{"formula": "a-GaZnO (Ga:Zn = 5:1)", "case": "O atom (bonded to 3 Ga at 1.82 to 1.93 Å) (the lower in coupling of 2 such), pristine structure from quench run 3", "xc": "HSE06 on r2SCAN geometries", "remark": "such values missed their lab check; a learned potential made the glass; the sign means little, as η is near 1", "quadrupole coupling C_Q of ¹⁷O [MHz]": 4.58}
{"formula": "a-In–Ga–Zn–O with cation ratio In:Ga:Zn = 3:2:1", "case": "O atom (bonded to 3 In; 1.90 Å from the defect) at interstitial H (charge +1; as a hydroxyl; nearest metals Ga at 2.4 Å, In at 2.5 Å, In at 2.8 Å, In at 2.9 Å and In at 3.0 Å)", "xc": "LAK on r2SCAN geometries", "remark": "such values missed their lab check; a learned potential made the glass", "quadrupole coupling C_Q of ¹⁷O [MHz]": 3.31}
{"formula": "a-In–Ga–Zn–O with cation ratio In:Ga:Zn = 2:1:3", "case": "O atom (bonded to 1 In, 1 Ga and 1 Zn at 1.82 to 2.12 Å), pristine structure from quench run 7", "xc": "HSE06 on r2SCAN geometries", "remark": "such values missed their lab check; a learned potential made the glass", "quadrupole coupling C_Q of ¹⁷O [MHz]": 5.63}
{"formula": "a-Ga2O3", "case": "O atom (bonded to 3 Ga; 3.43 Å from the defect) at interstitial H (charge -1; as a hydroxyl; nearest metals Ga at 2.4 Å, Ga at 2.4 Å, Ga at 2.9 Å, Ga at 3.3 Å and Ga at 3.4 Å)", "xc": "HSE06 on r2SCAN geometries", "remark": "such values missed their lab check; a learned potential made the glass; metals trap two of the electrons; includes a lasting rearrangement of the glass", "quadrupole coupling C_Q of ¹⁷O [MHz]": 5.70}
{"formula": "a-In–Ga–Zn–O with cation ratio In:Ga:Zn = 1:4:1", "case": "O atom (bonded to 2 In and 1 Ga; 3.90 Å from the defect) at interstitial H (charge -1; as a hydroxyl; nearest metals Ga at 2.4 Å, Ga at 2.5 Å, In at 2.5 Å, Ga at 3.3 Å and Ga at 3.5 Å)", "xc": "LAK on r2SCAN geometries", "remark": "such values missed their lab check; a learned potential made the glass; the structure isn't a minimum in HSE06; metals trap two of the electrons, and in HSE06 such forms are almost never as stable as charge +1; includes a lasting rearrangement of the glass", "quadrupole coupling C_Q of ¹⁷O [MHz]": 4.58}
{"formula": "amorphous InGaZnO4 of low density (5.53 g/cm³)", "case": "O atom (bonded to 2 In and 1 Ga; 3.61 Å from the defect) at interstitial H (charge +1; as a hydroxyl; nearest metals In at 2.5 Å, In at 2.6 Å, Ga at 2.9 Å, In at 3.2 Å and In at 3.5 Å)", "xc": "DFT-r2SCAN", "remark": "such values missed their lab check; a learned potential made the glass", "quadrupole coupling C_Q of ¹⁷O [MHz]": 4.63, "field-gradient asymmetry η": 0.53}
{"formula": "amorphous Ga-Zn oxide (Ga:Zn = 2:1)", "case": "O atom (bonded to 2 Ga and 1 Zn at 1.84 to 2.02 Å), defect-free, quenched sample 7", "xc": "DFT-r2SCAN", "remark": "such values missed their lab check; a learned potential made the glass", "quadrupole coupling C_Q of ¹⁷O [MHz]": 6.27, "field-gradient asymmetry η": 0.41}
{"formula": "a-In–Ga–Zn–O with cation ratio In:Ga:Zn = 10:1:1", "case": "O atom (bonded to 3 In; 2.97 Å from the defect) at two interstitial H from a split H2 (charge 0; as one H on metal and a hydroxyl; the metals nearest to either H are In at 1.9 Å, In at 2.0 Å, In at 2.5 Å, In at 2.6 Å and In at 2.7 Å)", "xc": "LAK on r2SCAN geometries", "remark": "such values missed their lab check; a learned potential made the glass", "quadrupole coupling C_Q of ¹⁷O [MHz]": 5.14}
{"formula": "a-InGaO (In:Ga = 1:1)", "case": "O atom (bonded to 1 In and 3 Ga at 1.95 to 2.33 Å), pristine structure from quench run 5", "xc": "HSE06 on r2SCAN geometries", "remark": "such values missed their lab check; a learned potential made the glass", "quadrupole coupling C_Q of ¹⁷O [MHz]": 2.86}
{"formula": "a-In–Ga–Zn–O with cation ratio In:Ga:Zn = 1:1:4", "case": "O atom (bonded to 4 Zn; 3.55 Å from the defect) at an O vacancy with one H 3.4 Å away (charge -1; as H on metal; the missing O was bonded to 1 Ga and 2 Zn; the metals nearest to the vacant site are Zn at 1.6 Å, Zn at 1.7 Å, Zn at 2.1 Å, Zn at 2.2 Å and Zn at 3.3 Å)", "xc": "DFT-r2SCAN", "remark": "such values missed their lab check; a learned potential made the glass; it may ionize in a larger cell; metals trap two of the electrons, and in HSE06 such forms are almost never as stable as charge +1; includes a lasting rearrangement of the glass", "quadrupole coupling C_Q of ¹⁷O [MHz]": 2.58, "field-gradient asymmetry η": 0.89}
{"formula": "a-In–Ga–Zn–O with cation ratio In:Ga:Zn = 2:3:1", "case": "O atom (bonded to 1 In and 2 Ga at 1.83 to 2.16 Å), pristine structure from quench run 7", "xc": "HSE06 on r2SCAN geometries", "remark": "such values missed their lab check; a learned potential made the glass", "quadrupole coupling C_Q of ¹⁷O [MHz]": 5.85}
{"formula": "amorphous In-Ga oxide (In:Ga = 1:2)", "case": "O atom (bonded to 1 In and 2 Ga; 2.83 Å from the defect) at an O vacancy (charge +2; the missing O was bonded to 2 In and 1 Ga; nearest metals Ga at 2.2 Å, In at 2.5 Å, Ga at 2.5 Å, In at 2.9 Å and In at 3.5 Å)", "xc": "HSE06 on r2SCAN geometries", "remark": "such values missed their lab check; a learned potential made the glass; the sign means little, as η is near 1", "quadrupole coupling C_Q of ¹⁷O [MHz]": -4.67}
{"formula": "a-In2O3", "case": "O atom (bonded to 3 In; 3.66 Å from the defect) at interstitial H (charge +1; as a hydroxyl; nearest metals In at 2.4 Å, In at 2.7 Å, In at 2.8 Å, In at 2.9 Å and In at 3.7 Å)", "xc": "LAK on r2SCAN geometries", "remark": "such values missed their lab check; a learned potential made the glass", "quadrupole coupling C_Q of ¹⁷O [MHz]": 4.40}
{"formula": "a-InZnO (In:Zn = 1:5)", "case": "O atom (bonded to 4 Zn; 2.64 Å from the defect) at interstitial H (charge -1; as H on metal; nearest metals Zn at 1.7 Å, Zn at 1.7 Å, Zn at 2.1 Å, Zn at 2.6 Å and In at 3.1 Å)", "xc": "DFT-r2SCAN", "remark": "such values missed their lab check; a learned potential made the glass; usually not the lowest form at this charge", "quadrupole coupling C_Q of ¹⁷O [MHz]": -1.32, "field-gradient asymmetry η": 0.70}
{"formula": "a-GaZnO (Ga:Zn = 1:5)", "case": "O atom (bonded to 4 Zn; to 5 Zn without the defect; 1.98 Å from the defect) at an O vacancy (charge +2; the missing O was bonded to 4 Zn; nearest metals Zn at 2.0 Å, Zn at 2.2 Å, Zn at 2.6 Å, Zn at 2.9 Å and Zn at 3.3 Å)", "xc": "DFT-r2SCAN", "remark": "such values missed their lab check; a learned potential made the glass", "quadrupole coupling C_Q of ¹⁷O [MHz]": 2.06, "field-gradient asymmetry η": 0.83}
{"formula": "a-In–Ga–Zn–O with cation ratio In:Ga:Zn = 1:2:1", "case": "O atom (bonded to 1 In and 2 Ga; to 1 In, 2 Ga and 1 Zn without the defect; 2.64 Å from the defect) at an O vacancy (charge +2; the missing O was bonded to 2 In, 1 Ga and 1 Zn; nearest metals In at 2.3 Å, In at 2.5 Å, Ga at 2.5 Å, Zn at 2.5 Å and In at 3.3 Å)", "xc": "LAK on r2SCAN geometries", "remark": "such values missed their lab check; a learned potential made the glass", "quadrupole coupling C_Q of ¹⁷O [MHz]": 3.97}